Calculated properties

With revTPSS, we obtain for rhombohedral titanium vanadium molybdenum oxide (TiV2MoO6) [R3] (remark: doubtful) a maximum site-projected spin moment of 1.775 μ_B.
With HSE06, we obtain for rhombohedral Ga4B3P7 [R3m] (using the Ga4B3As7 cell parameters) a calculated energy band gap of 1.47 eV.
As measured, ZnAs2 (P21/c) has a band gap of 0.9 eV (298 K). Calculations on tetragonal zinc arsenide (ZnAs2) [I4122] with PBEsol+D3 yield a calculated E_g^dir of 0.807 eV.
Calculations on orthorhombic TaW3Ni2 intermetallic [Fmm2] with RPA@r²SCAN yield a formation energy per atom of 0.05 eV atom⁻¹.
Calculations on InSnSb [F-43m] with PET-OMAD-S (machine-learned potential) yield a highest Γ-point phonon frequency of the simulation cell of 106.1 cm⁻¹.
With LDA, we obtain for KGaO2 [P63/mmc] a formation energy per atom of -1.99 eV atom⁻¹.
With HSE06, we obtain for tetragonal Mg3BN3 [P4/mmm] (uniaxial strain ε = +2.4% along [110]) a calculated E_g^dir of 1.329 eV.
With LAK, we obtain for TiNi2Si2 [P4/mbm] (on the lattice of MoNi2Si2) (remark: doubtful) a maximum site-projected spin moment of 0.218 μ_B.
With r²SCAN+D3(BJ), we obtain for SnPbS4 [P3m1] (1 + 1 superlattice) an average volume per atom of 23.7 Å^3/atom.
Calculations on tetragonal strontium scandium oxide (Sr2ScO4) [I4/mmm] with rMS-RPBEl yield a formation energy per atom of -2.62 eV atom⁻¹.
With LDA, we obtain for monoclinic calcium cobalt oxide (Ca3CoO6) [C2/m] an electronic DOS in a window of about ±0.2 eV centered on the Fermi energy of 0.635 states/eV per atom, a spin polarisation near the Fermi level of -97.73 % and a maximum site-projected spin moment of 1.380 μ_B.
Calculations on CuCrO2 [Cmcm] (at 4.5 GPa) with DD-r²SCANH yield a total magnetic moment per atom of 0.00 Bohr magnetons per atom.